Q: What does r2SCAN ΔSCF on r2SCAN+rVV10 geometries give for a surface Hf atom (bonded to 5 O and F, and to N of the adsorbate; 3.3 Å below the adsorbate-free surface's top heavy atom) beside intact adsorbed HfCp(NMe2)3 on HfO2 (amorphous, 6.7 surface F per nm²) (adsorbate coverage of 0.84 per nm²) (remark: its lab check passed, but had no case like this; one small patch, and a learned potential made the glass; the surface is metastable, as it has a lower form; less sure for a transition metal in a compound)?
A: The core-level Hf 4f7/2 binding-energy shift (relative to the substrate's own line) is 0.36 eV, the initial-state part of the Hf 4f7/2 shift (relative to the substrate's own line) is 0.41 eV and the final-state (screening) part of the Hf 4f7/2 shift (relative to the substrate's own line) is -0.05 eV.